Calculated properties

tetragonal barium bismuth tantalum oxide (Ba2BiTaO6) [P4/mmm] / PBE / mass density 7.719 g/cm³ / nearest-neighbor distance averaged over all atoms 2.273 Å / lattice parameter a 4.331 Å / c-axis length 8.725 Å / mean bond length between the Ba site and its 12 nearest neighbours 3.074 Å
monoclinic ordered In0.375Al0.625As [Cm] / PBEsol / mass density 4.539 g/cm³ / nearest-neighbor distance averaged over all atoms 2.483 Å / lattice parameter a 26.98 Å / b-axis length 4.120 Å / c-axis length 7.127 Å / ∠(a, c) of the conventional cell 95.02 °
In4P3N [P-43m] / PBE / mass density 4.992 g/cm³ / nearest-neighbor distance averaged over all atoms 2.381 Å / lattice parameter a 5.732 Å / average In-site bond length (first coordination sphere) 2.275 Å
GaIn3As4 [R3m] / LDA / mass density 5.667 g/cm³ / nearest-neighbor distance averaged over all atoms 2.542 Å / lattice parameter a 4.196 Å / c-axis length 41.16 Å / mean bond length between the In site and its 4 nearest neighbours 2.594 Å
orthorhombic calcium bismuth oxide (CaBi2O4) [Imma] / PBE / mass density 7.095 g/cm³ / nearest-neighbor distance averaged over all atoms 2.311 Å / lattice parameter a 6.947 Å / b-axis length 7.109 Å / c-axis length 9.896 Å / shortest interatomic distance involving Bi 2.255 Å
monoclinic SnC3O8 [C2] / r2SCAN / mass density 4.167 g/cm³ / nearest-neighbor distance averaged over all atoms 1.424 Å / lattice parameter a 5.857 Å / b-axis length 5.913 Å / c-axis length 6.508 Å / ∠(a, c) of the conventional cell 90.03 °
trigonal indium niobium carbide (InNbC2) [P3m1], P3m1 atomic arrangement with 12% mixed pairs / PBEsol / mass density 6.507 g/cm³ / nearest-neighbor distance averaged over all atoms 2.106 Å / lattice parameter a 3.616 Å / c-axis length 20.89 Å
orthorhombic ordered Cd0.5Hg0.5S [Pmn2_1] / PBE / mass density 5.921 g/cm³ / nearest-neighbor distance averaged over all atoms 2.573 Å / lattice parameter a 4.218 Å / b-axis length 8.421 Å / c-axis length 5.956 Å / mean bond length between the S site and its 4 nearest neighbours 2.580 Å